{"compound": "reconstructed alpha-cristobalite SiO2(101) slab with NH2, 4.9 HCl per nm² adsorbed", "system": "A = 1.63 nm² per surface cell", "method": "r²SCAN+rVV10", "remark": "from a provisional projection; the surface is metastable, as it has a lower form", "mean H-N ICOHP (added H bonded to 1 N) [eV]": -8.02, "mean H-N bond order ICOBI (added H bonded to 1 N)": 0.71}
{"compound": "GaN(0001) surface precovered with 3/4 ML NH2 and 1/4 ML NH3 atop Ga, with 3.8 HCl per nm² then adsorbed", "system": "A = 1.05 nm² per surface cell", "method": "r²SCAN+rVV10", "remark": "a rebuilt layer, which a real surface needn't reach; from a provisional projection; the polar slab has an unscreened field", "mean H-N ICOHP (added H bonded to 1 N) [eV]": -8.84, "mean H-N bond order ICOBI (added H bonded to 1 N)": 0.81}